First-principles data

hydrogen-passivated silicon (110) surface outside the reaction site, reaction F* + H* → HF(g) (recombinative desorption) at two top atoms that face each other across a trough (Si-F and Si-H), 1.25 nm² slab cell | RPBE//r2SCAN+rVV10 (remark: not checked against measurements) | energy change of reaction, final state = separated products 2.89 eV | surface reaction energy excluding product desorption 3.03 eV | desorption energy of the gaseous product -0.14 eV
SiOC(CH3)(CHC(CH3)(O)) on the (100) surface of iridium | r2SCAN+rVV10//rev-vdW-DF2 (remark: the same calculation in rev-vdW-DF2 missed its lab check) | formation energy relative to CH4(g), H2O(g), SiH4(g) and H2(g) 1.53 eV
CH3C(CH2)N adsorbed on Si-terminated CoSi2(111) precovered with 2.7 Co per nm², simulation cell of 1.12 nm² in the surface plane | r2SCAN+rVV10//rev-vdW-DF2 (remark: the same calculation in rev-vdW-DF2 missed its lab check on clean surfaces; may include the slab's own magnetism) | E_f [CH4(g)/NH3(g)/H2(g) reference] 2.75 eV | adsorption energy difference from the bare surface (positive if weaker) 0.40 eV
a 3-atom Sb cluster on hydroxylated monoclinic HfO2(-111), with 2.3 terminal OH and 2.3 bridging OH per nm², lowest form found, unreacted with the surface | rev-vdW-DF2 (remark: the same calculation in r2SCAN+rVV10 missed its lab check) | average adatom–adatom binding energy per atom of the cluster, isolated-adatom reference (positive = attractive) 1.33 eV | dissociation energy for loss of one atom as an isolated adatom 1.72 eV | mean adsorption energy per atom relative to free atoms (positive = exothermic) 2.28 eV
MoOBr adsorbed on Si-terminated Mo5Si3(110) | r2SCAN+rVV10//rev-vdW-DF2 (remark: the same calculation in rev-vdW-DF2 missed its lab check) | adsorption energy, with more negative values meaning stronger binding -5.06 eV | ΔEf [Mo(s), HBr(g), H2O(g), H2(g) reference] -1.87 eV
aqueous acid attack by H3O⁺ on cluster-modeled ScN (Sc(OH)2(H2O)-NHSc(OH)2(H2O)) with hydrolytic Sc-N bond rupture, 3 additional explicit water molecules, 1 M etchant, hydrolysis | ωB97M-V/SMD//B3LYP-D4 (remark: this method missed its lab check; the metal has fewer neighbors than in many solids, so may react far more easily than its film; the metal may hold too few waters; ωB97M-V's barriers on metals are below measured ones; forms with a further bridge, which can be much lower, were left out) | contribution of the gas-phase electronic energy to Δ‡G at T = 25 °C 33.5 kJ mol⁻¹ | continuum solvation contribution to the Gibbs energy of activation at 25 °C 19.6 kJ mol⁻¹ | zero-point energy contribution to the Gibbs free energy of activation at 25 °C -1.1 kJ mol⁻¹ | thermal correction to ΔH‡ at 25 °C (ZPE not included) -3.4 kJ mol⁻¹ | entropic barrier −TΔS‡ at 25 °C 6.8 kJ mol⁻¹
amorphous SiO2 with 4.1 OH per nm², Ti atom (in Br2Ti; bonded to 2 Br, and to 2 O of the surface) of the adsorbed product of the step O-H* + O-TiBr3* → (O)2TiBr2* + HBr (earlier: TiBr4 binds at O-H and loses Br as HBr), coverage 0.69 per nm² | r2SCAN+rVV10 (remark: one small patch, and a learned potential made the glass; the surface is metastable, as it has a lower form; the product may have lower forms) | d_Ti-Br 2.34 Å | shortest Ti(adsorbate)–O(surface) bond length 1.77 Å | length of the longest bond from titanium to surface oxygen 1.80 Å | perpendicular height above the outermost heavy atom of the adsorbate-free substrate 0.2 Å
aqueous [Cu(H2PO4)2(H2O)]⁻ ion, trigonal planar, singlet, ligand bound by 2 phosphoryl O, protonated at phosphoryl O ×4; ligand, in any protonation state: phosphate | B3LYP-D4/C-PCM with no outer waters | O–H bond length of the H with the most positive partial charge 0.972 Å | zero-point vibrational energy 263.1 kJ mol⁻¹ | ligancy of Cu 3
amorphous In-Ga-Zn oxide (In:Ga:Zn = 1:4:1), O atom (bonded to 1 In and 2 Ga; 2.44 Å from the defect) at interstitial H (charge -1; as a hydroxyl; nearest metals Ga at 2.3 Å, Ga at 2.5 Å, Ga at 2.5 Å, Ga at 2.6 Å and Ga at 2.7 Å) | r2SCAN meta-GGA (remark: not checked against measurements; a learned potential made the glass; it may ionize in a larger cell; metals trap two of the electrons, and in HSE06 such forms are almost never as stable as charge +1; without the cell's charged background, about 0.2 eV higher per unit of positive charge; with the core hole its sign may differ) | O 1s XPS binding energy shift (initial-state approximation) referenced to the mean of all O sites in the defect-free film -0.12 eV | initial-state chemical shift of the O 1s XPS binding energy from the same atom's defect-free value -0.15 eV
NiSi2 (Fm-3m), dissolved Ga, rich limits set by the pure elements or spontaneous vacancies, ignoring other compounds | PBEsol on r2SCAN geometries (remark: not checked against measurements) | equilibrium interstitial diffusion activation energy Q in the Ni-rich limit, measured from its lowest-energy site 5.81 eV | equilibrium interstitial diffusion activation energy Q in the Si-rich limit, measured from its lowest-energy site 5.13 eV
amorphous InGaZnO_x (In/Ga/Zn molar ratio 3/1/1), O atom (bonded to 2 In and 1 Zn; 3.88 Å from the defect) at an O vacancy (charge +2; the missing O was bonded to 3 In and 1 Zn; nearest metals In at 2.2 Å, In at 2.4 Å, Zn at 2.7 Å, In at 2.7 Å and Zn at 2.9 Å) | LAK on r2SCAN geometries (remark: such values missed their lab check; a learned potential made the glass) | ¹⁷O quadrupolar coupling constant C_Q 5.59 MHz
beta-Si3N4, P_{Si}-Mg_{Si} pair, most favourable atomic arrangement for each defect charge | DD-r2SCAN (remark: not checked against measurements) | (+/0) defect level above the top of the valence band 0.64 eV | shift per unit pressure of the (+1/0) defect level measured from the valence band edge, ET − EV -2 meV/GPa | pressure coefficient of the energy separation from the (+1/0) level up to the CBM 16 meV/GPa
metal-insulator-metal stack (amorphous SiO2, Ru(0001) electrodes, O excess of 1.1 atoms/nm²), Si atom (bonded to 3 O at 1.63 to 1.68 Å and 1 N at 1.65 Å; bonded to the added N; 4.6 Å into the amorphous SiO2 from the electrode's outer plane) at N on O's site (4.4 Å into the amorphous SiO2 from the electrode's outer plane) in a stack | PBEsol ΔSCF on r2SCAN geometries (remark: atoms' shifts narrowly missed their lab check; one small model of the interface; the oxide's binding energies are probably too high) | Fermi-level-referenced Si 2p binding energy (calibrated with one measured line) 100.78 eV
GaAl3P4 (P-43m), Co on Al's site, an ordered alloy | HSE06 hybrid DFT (remark: less sure for a partly filled d or f shell; a charge may not be stable; this method missed its lab check) | (+/0) defect level above the top of the valence band 0.08 eV | (+/0) defect level below the bottom of the conduction band 2.22 eV
Si substituting for Mo at the coincidence interface of tetragonal MoSi2(110) with Ru(0001), a single antisite atom per 1.24 nm², 7:19 in-plane cell ratio, misoriented by 4.2°, Ru strained 1.6%/1.3% | DFT (PBEsol) (remark: not checked against measurements; an idealized interface, with no sites tried inside the Ru; a lower structure may exist; a lower, rearranged form isn't counted) | minimum segregation energy over all sites, relative to a substitutional site in bulk MoSi2 (negative if bound) -3.35 eV
Pd2Al3 (No. 164), free-standing 1.03 nm diameter [10-10] nanowire, 38 atoms/cell, cell formula Al22Pd16 | r2SCAN meta-GGA (remark: not checked against measurements) | excess energy with respect to bulk at 0 K with metallic palladium as the reference for surplus atoms 0.636 eV atom⁻¹ | excess energy per unit nominal surface area at 0 K with metallic palladium as the reference for surplus atoms 1.64 J/m²
α-Al2O3 (R-3c), interstitial Co, charge 0, spin 1/2, about C1 symmetry, nucleus: Co with 4 O at 1.91 to 2.24 Å and 1 Al at 2.07 Å, part of the defect and with the most spin | PBEsol on HSE06 geometries (remark: transition-metal guests' couplings missed their lab check; this charge is never the stable one; the orbital term is left out, and may be large) | isotropic HFC a_iso for cobalt-59 -300 MHz | anisotropic ⁵⁹Co hyperfine parameter b (A∥ = a + 2b) -173 MHz
the reaction RuCl4* → RuCl3* + Cl* on Ru/Si-terminated CsCl-type RuSi(110) precovered with 12.3 H per nm², 0.97 nm² cell | rev-vdW-DF2 (remark: this method missed its lab check on clean surfaces' barriers; the surface itself rearranges; the layer rearranges into a higher form than its reference, and a lower one may exist; the saddle has no imaginary mode on a rigid slab) | activation barrier relative to the adsorbed reactant 0.09 eV
amorphous HfO2 on monolayer MoS2, O atom (bonded to 3 Hf at 1.97 to 2.07 Å; 2.5 Å from the defect's centre; 6.5 Å into the amorphous HfO2 from the other interface) at an O vacancy (charge 0; 5.1 Å into the amorphous HfO2 from the interface) in a stack | HSE06 on HSE06+D3(BJ) geometries (remark: one small model of the interface) | q_O (IAO, ground state) -0.71 e
cubic diamond (C), H_{i}-Mg_{C} pair, spin-polarized, total moment 2 μB at charge state +1 and 1 μB at charge state 0 | r2SCAN meta-GGA | total mass-weighted distortion ΔQ (+1/0) 0.68 amu^½ Å | largest atomic displacement between the +1 and 0 charge states 0.34 Å
2D heterojunction of monolayer WSe2 and polar α-In2Se3-structured monolayer Ga2Se3, change from polarization away from WSe2 to polarization toward it, 2×2 on √3×√3R30°, polar layer strained | r2SCAN+rVV10 (remark: not checked against measurements) | change in electrostatic potential difference (top vacuum minus bottom vacuum) 2.397 V
freestanding (110)-oriented monoclinic Hf0.5Zr0.5O2 (P21/c) thin film with a thickness of 8 cation layers, alternating planes of hafnium and zirconium, oxygen atoms added as peroxide, 3 on each face per 38 Å² cell | one-shot HSE06 on r2SCAN+rVV10 orbitals and geometries (remark: not checked against measurements; the k-mesh can miss a band edge) | ionization potential (IP) at the face with the higher vacuum level 7.99 eV | ionization energy of the surface with the lower vacuum level 7.49 eV | higher-vacuum-level-side electron affinity 3.54 eV | electron affinity of the surface with the lower vacuum level 3.03 eV | calculated energy gap (counting any surface states) 4.45 eV
NiF2 (bulk) (P42/mnm), etch reaction NiF2(s) + 2 PMe3(g) → NiF2(PMe3)2(g) | ωB97M-V//r2SCAN+rVV10 (remark: only r2SCAN+rVV10 has a lab check's verdict) | ΔE_overall per atom removed 0.84 eV
hydroxylated bixbyite Y2O3(111), with 3.1 bridging OH per nm², C atom (in C3H9Si; bonded to 3 H and Si; C-Si 1.87 Å; one of 2 alike) of reacted SiMe3Cl (split into C3H9Si (on O) and Cl (on Y)), coverage 0.52 per nm² | PBEsol ΔSCF on r2SCAN+rVV10 geometries (remark: not checked against measurements; other products may be lower) | C 1s BE shift referenced to C attached to 3 H and one Si in chlorotrimethylsilane vapor -1.96 eV
Si(OEt)4 adsorbed on bare Cu(100), molecular adsorption, coverage 0.99 nm⁻² | r2SCAN+rVV10 | shortest O-Cu bond length between adsorbate and surface 2.23 Å | largest adsorption-induced change in C-O bond length 0.030 Å | largest adsorption-induced change in Si-O bond length 0.024 Å
bixbyite In2O3, Zn_{In}-Zn_{In} pair, charge -1, spin 1/2, on the In site with 6 O at a mean 2.18 Å and the In site with 6 O at a mean 2.19 Å, about C1 symmetry, nucleus: In with 6 O at 2.14 to 2.25 Å, 2.25 Å from the atom with the most spin | PBEsol on HSE06 geometries (remark: this charge is never the stable one; the isotropic part lacks core polarization) | Fermi contact hyperfine parameter a of ¹¹⁵In -107 MHz | ¹¹⁵In anisotropic HF coupling A_aniso (A∥ = A_iso + 2A_aniso) -1.68 MHz
wurtzite GaN (P63mc), Ge on Ga's site next to Mn on Ga's site, in its lowest form at each charge | r2SCAN meta-GGA (remark: not checked against measurements) | (+/0) defect level above the top of the valence band 1.03 eV | shift per unit pressure of the (+1/0) defect level measured from the valence band edge, ET − EV 12 meV/GPa | pressure coefficient of the energy separation from the (+1/0) level up to the CBM 24 meV/GPa
a bilayer of GaSe-type GaInTe2 (Te-Ga-In-Te from the bottom) on GaSe-type GaInTe2 (Te-In-Ga-Te from the bottom) sliding from AbbA BccB to AbbA CaaC stacking, sites lettered from the bottom, anions in capitals | r2SCAN+rVV10 (remark: not checked against measurements) | sliding barrier per area ΔE/A 1.398 meV/Å^2 | monolayer 2D elastic constant C11 56.8 N/m | monolayer 2D elastic constant C12 14.6 N/m
aqueous oxidation of the Si-Sb bond of SiH2(OH)-SbH2 (a cluster model of antimony-doped silicon) by H2O2 with NH3, 1 mol dm⁻³ preassociated etchant, 3 further water molecules treated explicitly, oxidation in more than one elementary step | ωB97M-V/SMD//B3LYP-D4 (remark: this method missed its lab check) | electronic energy of the product complex relative to the isolated reactants -475.0 kJ mol⁻¹
a shorted capacitor of tetragonal (P4mm) PbTiO3 (001) between O-ended IrO2(110) electrodes, 11 cation planes thick, ending in TiO2, rutile IrO2 strained to fit the film, abrupt single-domain model, planes counted from the interface that the polarization points away from | r2SCAN+rVV10 (remark: not checked against measurements; an electrode reconstructed) | local cation–anion polar displacement normal to the interface at cation plane 1 0.36 Å | local cation–anion polar displacement normal to the interface at cation plane 2 0.51 Å | local cation–anion polar displacement normal to the interface at cation plane 3 0.30 Å | local cation–anion polar displacement normal to the interface at cation plane 4 0.38 Å | local cation–anion polar displacement normal to the interface at cation plane 5 0.29 Å | local cation–anion polar displacement normal to the interface at cation plane 6 0.38 Å
β-Ga2O3 (C2/m) with 4.17% V occupancy of the Ga sublattice (N_V = 1.6×10²¹ cm⁻³), periodic supercell, dopant charge state q = 0, site next to 6 O, undoped r2SCAN cell parameters, site point group m, SOC not included | LAK on r2SCAN geometries (remark: not checked against measurements) | ΔE_VBM (doped minus undoped, host cores aligned) -0.012 eV | spectral weight PKm(k) of the valence band edge state 99 % | V contribution to the valence band maximum 0.1 % | valence band edge spin splitting (minority minus majority) 0.003 eV | change in CBM energy due to doping, with the host atom cores as reference 0.115 eV | band-unfolding weight of the CBM state 96 %
rhombohedral LaAlO3 (No. 167), As_{i} defect | DD-RSH-CAM (remark: a lower state may be missing; the guest may have taken a host atom's site; not converged with the cell's size; r2SCAN misplaces the host's 4f levels; the host's gap may be too wide; this method missed its lab check) | (−/3−) defect level above the top of the valence band 5.06 eV | (−/3−) defect level below the bottom of the conduction band 1.36 eV